{"formula": "Zn8Se7S", "sg": "F-43m", "case": "(110) surface, ending in Zn4Se3S over Zn4Se4, from the bulk band edges", "xc": "hybrid DFT (HSE06)", "ionization potential [eV]": 6.30}
{"formula": "CaGa2Se4", "sg": "Fddd, no. 70", "case": "Ca vacancy (V(Ca)), at (0.12, 0.12, 0.62) on the 8b Wyckoff position", "xc": "r²SCAN with HSE06 band edges", "(+2/0) transition level above the valence band [eV]": 0.58, "(+2/0) transition level below the conduction band [eV]": 2.46, "(0/−1) acceptor level above the valence band [eV]": 0.67, "(0/−1) acceptor level below the conduction band [eV]": 2.36, "(−1/−2) double acceptor level above the valence band [eV]": 0.78, "(−1/−2) double acceptor level below the conduction band [eV]": 2.25}